First-principles data

[r²SCAN+D4] SmSI-type hafnium nitride chloride: net magnetization = 0.0 μ_B/atom